Simulation summary

[TASK] N_O near the a-Al2O3/a-InGaZn4O7 interface, interface 1, depth 2.2 Å into a-InGaZn4O7, 4 zinc neighbors (remark: one site in one model; includes a wider rearrangement of the stack; not converged with the cell's size; the same calculation in HSE06 missed its lab check): U_eff (q = +4) = -0.61 eV, U_eff (q = +3) = 1.15 eV, U_eff (q = +2) = -0.65 eV, U_eff (q = +1) = -0.09 eV
[HISS] Si-site vacancy in the interface region of SiO2 on a 4H-SiC(1-100) substrate, at a depth of 2.1 Å in the 4H-SiC from interface 2, site bound to 4 C (remark: one site in one model; the same calculation in HSE06 missed its lab check): U_eff (q = -2) = 0.57 eV
[HISS] single aluminum vacancy near the interface of fully strained Al0.25Ga0.75N on (0001)-oriented GaN, 1.0 Å into Al0.25Ga0.75N from interface 2, the N-polarity (000-1) surface of GaN adjoining Al0.25Ga0.75N, 4 N first neighbours (remark: one site in one model; the defect moves or rebonds away from this site; a broken-symmetry spin state; the same calculation in HSE06 missed its lab check): U_eff (q = +2) = -1.27 eV, U_eff (q = +1) = 1.13 eV
[HISS] V_O near the SiO2/Si0.75Ge0.25(110) interface, Si0.75Ge0.25 strained to Si, interface 1, depth 4.3 Å into a-SiO2, 2 silicon neighbors (remark: one site in one model; the same calculation in HSE06 missed its lab check): U_eff (q = +1) = -2.11 eV
[hybrid DFT (HSE06)] interstitial H atom near the interface of Al2SiO5 with GaN(0001), 2.3 Å into amorphous Al2SiO5 from interface 2, N face (000-1) of GaN against Al2SiO5, bonded to 2 O at charge +1 and to 1 Al at charge -1 (remark: one site in one model; the H stays a proton, with its electrons on the stack's own atoms; this method missed its lab check): U_eff (q = 0) = -3.15 eV
[HISS] single Si vacancy in the near-interface region of HfO2 on (001)-oriented Si, 0.3 Å into the Si from interface 2, the lower (001) face of Si against HfO2, at a site bonded to 2 O + 2 Si (remark: one site in one model; includes a wider rearrangement of the stack; not converged with the cell's size; the same calculation in HSE06 missed its lab check): U_eff (q = -1) = 0.05 eV, U_eff (q = -2) = 0.77 eV
[TASK] carbon interstitial (C_i) in the vicinity of the Al2O3–4H-SiC(0001) interface, 1.0 Å into the amorphous Al2O3 from interface 1, the Si face, (0001), of 4H-SiC against Al2O3, bonded to 1 O + 1 Si at charge +2, bonded to 1 Al + 1 H + 1 O + 1 Si at charge -2 (remark: one site in one model; includes a wider rearrangement of the stack; the same calculation in HSE06 missed its lab check): U_eff (q = +1) = 1.01 eV
[DFT (r2SCAN)] single arsenic vacancy near the interface of fully strained Al0.25Ga0.75As on (001)-oriented GaAs, 9.2-Å depth into GaAs relative to interface 1, bonded to 4 Ga atoms (remark: one site in one model; the defect moves or rebonds away from this site; not converged with the cell's size; the same calculation in HSE06 missed its lab check): U_eff (q = -1) = 0.33 eV, U_eff (q = -2) = -0.24 eV
[hybrid DFT (HSE06)] an N vacancy near the interface of Si3N4 on GaN(1-100), 1.3 Å into the amorphous Si3N4 from interface 2, at a site bonded to 3 Si (remark: one site in one model; the defect moves or rebonds away from this site; not converged with the cell's size; this method missed its lab check): U_eff (q = +2) = -0.10 eV, U_eff (q = +1) = 2.22 eV
[hybrid DFT (HSE06)] Fe_In near the a-HfO2/a-In3GaZn2O8 interface, interface 2, depth 0.7 Å into a-In3GaZn2O8, 6 oxygen neighbors (remark: one site in one model; includes a wider rearrangement of the stack; not converged with the cell's size): U_eff (q = +1) = 0.96 eV
[TASK] O_i point defect near the interface of a-HfO2 on a-Al2O3, depth 3.2 Å in a-HfO2 from interface 2, q = +2: 1 Al, 1 Hf and 1 O neighbours, q = -2: 1 Al and 2 Hf neighbours (remark: one site in one model; includes a wider rearrangement of the stack; not converged with the cell's size; its depth differs with its charge; the same calculation in HSE06 missed its lab check): U_eff (q = +1) = 0.94 eV
[hybrid DFT (HSE06)] interstitial O near the interface of monoclinic HfO2(001) on amorphous SiO2, 0.3 Å into the monoclinic HfO2 from interface 2, bonded to 2 Si at charge +2, bonded to 2 Si at charge -2 (remark: one site in one model; the defect moves or rebonds away from this site; its depth differs with its charge; this method missed its lab check): U_eff (q = +1) = 0.38 eV, U_eff (q = 0) = 1.32 eV
[TASK] Al_Ga near the a-Al2O3/a-InGaZnO4 interface, interface 1, depth 2.2 Å into a-InGaZnO4, 5 oxygen neighbors (remark: one site in one model; includes a wider rearrangement of the stack; involves a charge at which the stack's own anions bond to each other; the same calculation in HSE06 missed its lab check): U_eff (q = +1) = -1.31 eV
[hybrid DFT (HSE06)] interstitial O near the interfaces of ZrO2 on an interfacial SiO2 layer on Si(001), 1.5 Å into the amorphous SiO2 from interface 3, the second interface of SiO2 with ZrO2, bonded to 1 O + 1 Si at charge 0, bonded to 2 Si at charge -2 (remark: one site in one model; not converged with the cell's size; this method missed its lab check): U_eff (q = -1) = -1.04 eV
[hybrid DFT (HSE06)] single Ge vacancy in the near-interface region of HfO2 on (001)-oriented Ge, 4-fold Ge-coordinated site in Ge, 7.5 Å away from interface 1, where the upper Ge(001) face meets HfO2 (remark: one site in one model; a nearby site is lower; a lower state of another sort isn't counted; not converged with the cell's size; this method missed its lab check): U_eff (q = -1) = 0.03 eV
[TASK] gallium vacancy near the interface of Al2O3 with the As-terminated (001) surface of In0.5Ga0.5As, distance 8.4 Å into In0.5Ga0.5As from interface 2, As-terminated (001) lower face of In0.5Ga0.5As meeting Al2O3, site coordinated by 4 As (remark: one site in one model; the same calculation in HSE06 missed its lab check): U_eff (q = -2) = 0.42 eV